## low-density non-crystalline InGaZnO4 (mass density 4.75 g/cm³), Zn atom (neighbours O at 1.96, 1.98, 2.02 and 2.02 Å; nearest metal Zn at 3.08 Å; 4.09 Å from the defect) at an O vacancy holding one H (charge 0; as H on metal; the missing O was bonded to 2 In and 1 Ga; nearest metals Ga at 1.8 Å, In at 2.0 Å, In at 3.0 Å, Zn at 3.1 Å and In at 3.8 Å)
HSE06 on r²SCAN geometries results
remark: a learned potential made the glass; this form is never the stable one in HSE06
net s spin on the atom (in its PAW sphere): 0.001 electrons
net p spin on the atom (in its PAW sphere): 0.003 electrons
net d spin on the atom (in its PAW sphere): 0.003 electrons